According to HSE06 on r²SCAN+rVV10 geometries, an unsupported 2-cation-layer (111) slab cleaved from ferroelectric o-HfO2 (Pca21) (polar axis c, 1×2 cell, with 1 × (O²⁻ added on the positive face and O²⁻ taken off on the negative face) per 90 Å² cell, faces named by its polarization as cut) (remark: not checked against measurements) has an energy of the crystal that it was cut from relative to the bulk monoclinic (P21/c) phase of 72.4 meV per cation. At the PBEsol on r²SCAN+rVV10 geometries level, a t-ZrO2 (101) slab in vacuum (P42/nmc, 3 cation layers) (indexed on a 3.6 × 3.6 × 5.2 Å cell, with 4 × (O replaced by 2 F) on each face per 45 Å² cell) (remark: not checked against measurements) shows an energy of the crystal that it was cut from relative to the bulk monoclinic (P21/c) phase of 78.7 meV per cation. At the r²SCAN+rVV10 level, an unsupported 4-cation-layer (111) slab cleaved from ferroelectric o-Hf0.5Zr0.5O2 (Pca21) (polar axis c, Hf and Zr in alternate planes, bare) (remark: not checked against measurements) shows an energy of the crystal that it was cut from relative to the bulk monoclinic (P21/c) phase of 38.7 meV per cation and a vacuum level at the polarization's positive face minus that at its negative face of -1.50 eV.